Simulation summary

P-3m1 SnSe₂(0001)/P4₁2₁2 TeO₂(110) by r2SCAN+rVV10 with HSE06 band edges → VBO (film relative to the substrate) -0.258 eV, CBO (film relative to the substrate) -3.12 eV
Pmn2₁ Ag₃AsS₄(010)/R-3m YOF(0001) by r2SCAN+rVV10 with HSE06 band edges → VBO (film relative to the substrate) 1.36 eV, CBO (film relative to the substrate) -3.72 eV
Fm-3m SrS(100) on Fdd2 Sr3As4(110) by r2SCAN+rVV10 with HSE06 band edges → VBO (film relative to the substrate) -1.36 eV, CBO (film relative to the substrate) 0.927 eV
F-43m AlP(110)/P2₁/c La₂Si₂O₇(011) by r2SCAN+rVV10 with HSE06 band edges → VBO (film relative to the substrate) 2.26 eV, CBO (film relative to the substrate) -2.43 eV
P2/c ZnWO₄(110)/Fm-3m Rb₂SnCl₆(110) by r2SCAN+rVV10 with HSE06 band edges → VBO (film relative to the substrate) -0.551 eV, CBO (film relative to the substrate) 0.0212 eV
P-4m2 AlGaAs2(001) [zincblende (100)] on I-42m Cu2CdSnS4(001) by r2SCAN+rVV10 with HSE06 band edges → VBO (film relative to the substrate) 1.09 eV, CBO (film relative to the substrate) 1.77 eV
Pnma Ca₂Ge(011)/F-43m AlSb(110) by r2SCAN+rVV10 with HSE06 band edges → VBO (film relative to the substrate) 0.324 eV, CBO (film relative to the substrate) -0.535 eV
P6₃/mmc LaSeF(0001)/P6₃/mmc WSe₂(0001) by r2SCAN+rVV10 with HSE06 band edges → VBO (film relative to the substrate) 0.753 eV, CBO (film relative to the substrate) 1.79 eV
P-4m2 AlInAs₂(100) [zincblende (110)]/Fm-3m CaS(100) by r2SCAN+rVV10 with HSE06 band edges → VBO (film relative to the substrate) 1.47 eV, CBO (film relative to the substrate) -0.528 eV
Fm-3m YN(100)/P4/mmm K₂PtCl₄(001) by r2SCAN+rVV10 with HSE06 band edges → VBO (film relative to the substrate) 2.00 eV, CBO (film relative to the substrate) -0.00317 eV
F-43m BeTe(110)/P6₃mc CdS(11-20) by r2SCAN+rVV10 with HSE06 band edges → VBO (film relative to the substrate) 1.11 eV, CBO (film relative to the substrate) 1.30 eV
Fm-3m Rb₂O(111)/P6₃/mmc MoS₂(0001) by r2SCAN+rVV10 with HSE06 band edges → VBO (film relative to the substrate) 0.432 eV, CBO (film relative to the substrate) 1.73 eV
R-3m RbLaSe2(0001) on P4mm BaTiO3(210), fit 2 by r2SCAN+rVV10 with HSE06 band edges → VBO (film relative to the substrate) 1.48 eV, CBO (film relative to the substrate) 1.07 eV
F-43m LiAlSi(100)/I4/mmm Sr₂TiO₄(001) by r2SCAN+rVV10 with HSE06 band edges → VBO (film relative to the substrate) 3.33 eV, CBO (film relative to the substrate) 0.262 eV
C2/c Bi2Ti4O11(201) on P-3m1 HfSe2(0001), fit 2 by r2SCAN+rVV10 with HSE06 band edges → VBO (film relative to the substrate) -1.86 eV, CBO (film relative to the substrate) 0.697 eV
C2/m BaBiO₃(111)/I-42d AgAlTe₂(110) by r2SCAN+rVV10 with HSE06 band edges → VBO (film relative to the substrate) -0.247 eV, CBO (film relative to the substrate) -1.62 eV
C2/c ZnSiO₃(110)/I-42d CuInS₂(101) by r2SCAN+rVV10 with HSE06 band edges → VBO (film relative to the substrate) -2.99 eV, CBO (film relative to the substrate) 1.37 eV
P6₃mc GaN(11-20)/R-3m Ba₃V₂O₈(0001) by r2SCAN+rVV10 with HSE06 band edges → VBO (film relative to the substrate) 2.14 eV, CBO (film relative to the substrate) -0.00529 eV
R-3m SrZrN2(10-14) on P63mc CdSe(10-10) by r2SCAN+rVV10 with HSE06 band edges → VBO (film relative to the substrate) 0.838 eV, CBO (film relative to the substrate) 0.528 eV
Fm-3m LiCl(100) on I-42d AgInS2(101) by r2SCAN+rVV10 with HSE06 band edges → VBO (film relative to the substrate) -2.64 eV, CBO (film relative to the substrate) 3.80 eV
Fm-3m Na2Te(111) on Fm-3m ThO2(111) by r2SCAN+rVV10 with HSE06 band edges → VBO (film relative to the substrate) 2.24 eV, CBO (film relative to the substrate) -1.07 eV
P-3m1 PtS₂(0001)/R3m GeTe(11-20) by r2SCAN+rVV10 with HSE06 band edges → VBO (film relative to the substrate) -0.788 eV, CBO (film relative to the substrate) -0.293 eV
Pmn21 Ag3PS4(100) on R-3m RbYS2(0001), fit 2 by r2SCAN+rVV10 with HSE06 band edges → VBO (film relative to the substrate) -1.87 eV, CBO (film relative to the substrate) -2.79 eV
P63mc BeO(10-10) on I4/m Ga2Te5(121) by r2SCAN+rVV10 with HSE06 band edges → VBO (film relative to the substrate) -2.93 eV, CBO (film relative to the substrate) 5.17 eV